First-principles data

* Sn5Ge5Si6 (P1, No. 1), In-on-Sn substitution (site 1 of 5), 1/10 substitution: DFT (PBEsol) calculated occupied-unoccupied gap 0.000 eV
* rhombohedral bismuth(III) telluride, Se-on-Bi substitution, 25% Se doping: TM calculated occupied-unoccupied gap 0.000 eV
* WMo3S6Te2 (P-6m2, No. 187), Fe-on-Mo substitution (next to 6 S), 1/9 substitution: DFT (PBEsol) (remark: doubtful: the moment doesn't fit the electron count, so bands are partly filled on this k-mesh) calculated occupied-unoccupied gap 0.000 eV
* copper zinc tin sulfide (Pmn2_1, No. 31), Hg-on-Zn substitution, 1/4 substitution: vdW-DF2 calculated occupied-unoccupied gap 0.000 eV
* Sr2GdRuO6 (P21/c), neutral Gd-on-Sr antisite, 40-atom cell: DFT (PBEsol) (remark: not the ground state) calculated occupied-unoccupied gap 0.000 eV
* α-Zn3P2 (P42/nmc), Au substituting for Zn (site 2 of 3), 1 in 24: DFT (PBEsol) calculated occupied-unoccupied gap 0.000 eV
* In7PAs4Sb2 (R3m, No. 160), neutral As vacancy (site 3 of 4), cell size N_atoms = 42: DFT-LDA calculated occupied-unoccupied gap 0.000 eV
* HgZnSeTe (R3m, No. 160), In-on-Hg substitution (next to 3 Se and 1 Te), 1/8 substitution: SOGGA calculated occupied-unoccupied gap 0.000 eV